DFT results

At the HSE12 level, CN3VW3 (P-6m2) shows a DOS within ~0.2 eV of E_F of 0.326 states/eV per atom.
At the r2SCAN meta-GGA level, AsLaTa (P4/nmm) (on the lattice of LaZrAs) shows a (ρλ)_c of 21.31 10⁻¹⁶ Ω m².
According to MS2, Al2Au2SSe2Te (C2) has a calculated smallest direct gap of 1.535 eV.
At the HSE06 hybrid DFT level, RbSc2Cl7 (Cmmm) shows a calculated smallest direct gap of 3.886 eV.
At the r²SCANh level, Mg5S3SeTe (R3m) shows a calculated E_g of 2.42 eV.
At the GGA-PBEsol level, zinc-blende AlP (F-43m) (+4.5% shear strain between [110] and [001]) shows a minimum optical phonon frequency ω_min at the Γ point (imaginary modes negative) of 428.2 1/cm, a mean electronic dielectric constant ε_∞ of 8.360 and an isotropically averaged refractive index n(λ → ∞) of 2.891. When unstrained AlP (F-43m) is measured, the refractive index is 3.027. When unstrained AlP (cubic, F-43m) is measured, the electronic permittivity is 7.6.
At the DFT-LDA level, Li5Pt (P-62m) shows a cell volume per atom of 14.3 A^3/atom.
At the GGA-PBEsol level, Hf2InN (R3m) shows an orientationally averaged ρλ figure of merit of 17.30 10⁻¹⁶ Ω m², a ρλ perpendicular to the c-axis of 15.19 10⁻¹⁶ Ω m², a (ρλ)_c of 23.93 10⁻¹⁶ Ω m², a Voigt-Reuss-Hill Poisson ratio ν_VRH of 0.246, a longitudinal sound speed in the polycrystalline material of 4.782 km s⁻¹ and a v_t (polycrystal) of 2.775 km s⁻¹.